Calculated properties

SnPb4Se5 (C2/m) by HSE06 -> cell parameter a 14.41 Å, lattice constant b 4.342 Å, lattice constant c 10.64 Å, volumetric mass density 7.697 g/cm³, average nearest-neighbor distance 3.052 Å, ∠(a, c) of the conventional cell 119.5 degrees
In2CuCa (Cmcm), Sr_Ca defect, 1 in every 8 substituted by AM05 -> density of states within about 0.4 eV of the Fermi energy 0.345 states/eV per atom